Calculated properties

[r²SCAN+rVV10] PbUO4 (lead uranate) (Pbcm, #57): computed smallest direct gap = 1.62 eV
[HSE06] K2CuAlC6 (Imma, #74): computed smallest direct gap = 4.01 eV
[HSE06] Cs2NaTlH6 (Fm-3m, #225): computed smallest direct gap = 1.49 eV
[r2SCAN] CeCdF6 (P21/m, #11), spin-unpolarized: computed smallest direct gap = 2.64 eV
[r²SCAN+rVV10] GeH4 (P212121): computed smallest direct gap = 6.40 eV
[PBE] CsTlCdBr4 (Ama2): computed smallest direct gap = 3.61 eV
[HSE06] cubic perovskite potassium trifluoromanganate (Pm-3m, #221): computed smallest direct gap = 5.20 eV, D_calc = 3.36 g cm⁻³ [measured: density = 3.38 g/cm³ (perovskite, X-ray density)]
[r2SCAN] InOsO4 (I41md, #109): computed smallest direct gap = 0.41 eV